formula, space group, case, functional, remark, result, experiment
WHg7As7P6, "R3, No. 146", -, r2SCAN+rVV10, -, largest local moment 1.62 μB; J_s 0.00 T; energetic preference for ferromagnetism over the lowest-lying alternative ordering -12 meV per magnetic atom, -
Cd6InO8, "Fm-3m, No. 225", -, r2SCAN, -, formation energy -1.23 eV per atom, -
Ga2O3, Pbcn, -, "the study of doping limits (r2SCAN, against HSE06's band edges)", -, "n-type doping limit below the CBM -0.45 eV; p-type Fermi level limit above E_v 1.64 eV; min(n-type doping limit below CBM, p-type doping limit above VBM) -0.45 eV", -
CuTa16Mo7O48, "P1, No. 1", -, r2SCAN+U, -, average volume per atom 12.4 Å3/atom, -
Ba5Hf12N18, "P-31m, No. 162", -, LDA, -, crystallographic density D_x 10.60 g/cm^3; energy relative to competing phases -2 meV per atom; electronic density of states at the Fermi level N(E_F) 0.13 per eV per atom, -
Nb5Ge2P, "I4/mcm, No. 140", -, r2SCAN, -, average volume per atom 16.2 Å3/atom, -
Pd4AuHg3, "P4/mmm, No. 123", (112) surface, r2SCAN, -, surface energy per unit area 0.98 J/m², -
Sc4Se5, "I4/m, No. 87", -, r2SCAN, -, average volume per atom 22.1 Å3/atom, -
Cs3La8Ge7Se9, "Cm, No. 8", -, r2SCAN, -, net spin moment 0.00 μB per atom, -
SrCu2GeSe4, "Ama2, No. 40", -, HSE06, -, computed min. direct gap 1.86 eV, -
Al2S3, "Pbcn, No. 60", -, PBEsol, -, formation energy -1.05 eV per atom, "Al2S3 (P61): formation enthalpy = -172.9 kcal/mol (298 K, combustion microbomb calorimetry)"
Ba3Fe2TiO8, "P4/mmm, No. 123", native oxygen interstitial (O_{i}), r2SCAN+U, -, V(host + one O atom) − V(host) 1.2 Å³; O-induced change in net cell magnetic moment (one atom added) 0.00 μB; magnitude of the volume change on inserting one O atom 1.2 Å³, -
RbZnP, "P63/mmc, No. 194", (0001) surface, r2SCAN, may be polar, surface energy per unit area 0.87 J/m², -
NaMnW2O8, P-1, -, r2SCAN, -, crystallographic density D_x 5.66 g/cm^3; energy relative to competing phases 25 meV per atom; cohesive energy E_c 5.84 eV per atom, -
LiFeO2, "Pna21, No. 33", -, "a search for hops corrected in HSE06 (with a learned potential, which alone relaxed some or all structures)", -, V_Li hopping barrier E_mig for the easiest percolating pathway at the HSE06 level 0.70 eV, -
AuPO4, P4/n, -, r2SCAN+D4, -, crystallographic density D_x 5.98 g/cm^3; energy relative to competing phases 31 meV per atom, -
Ho2OCl3, "C2/m, No. 12", -, HSE06, without spin-orbit coupling, HSE06 minimum same-k energy spacing from the lowest conduction band to the next near the conduction band minimum (up to 5 eV) 0.57 eV, -
CuSe, P63mc, (10-10) surface, r2SCAN, -, E_vac − E_F 5.51 eV, -
SbSeBr, "P21/m, No. 11", (101) surface, r2SCAN+D4, -, surface energy per unit area 0.16 J/m², -
Hf2ON2, "P1, No. 1", helium interstitial (He_{i}), r2SCAN, -, interstitial helium binding energy -1.25 eV; V(host + one He atom) − V(host) 2.3 Å³; He-induced change in net cell magnetic moment (one atom added) 0.00 μB, -
Ba2CuTeO6, "I4/mmm, No. 139", -, HSE06, -, computed min. direct gap 3.21 eV; crystallographic density D_x 6.87 g/cm^3; energy relative to competing phases 9 meV per atom, -
Be3Al2F12, R-3c, -, r2SCAN, -, net spin moment 0.00 μB per atom, -
LiBaCuSnS4, "I-4, No. 82", -, r2SCAN+rVV10, -, formation energy -1.19 eV per atom, -
InGa3Te4, "P2/m, No. 10", -, r2SCAN+rVV10, -, crystallographic density D_x 5.33 g/cm^3; energy relative to competing phases 9 meV per atom; cohesive energy E_c 3.13 eV per atom, -